{"compound": "fluorinated m-ZrO2(-111), F areal density 18.0 × 10¹⁴ cm⁻²", "system": "reaction Zr* + 4 F* + 3 CH3COOH(g) → Zr vacancy + ZrF(CH3COO)3(g) + 3 HF(g) at a top Zr atom (originally bonded to 6 F; already out on the surface, 6.4 Å from its lattice site), 1.33 nm² cell of a rebuilt version of the surface", "method": "HSE06-D3(BJ)//r2SCAN+rVV10", "remark": "r2SCAN+rVV10 missed its lab check on which materials etch; the surface has many rebuilt forms, and lower ones may exist; the surface is metastable, as it has a lower form", "overall reaction energy per removed atom [eV]": 2.76}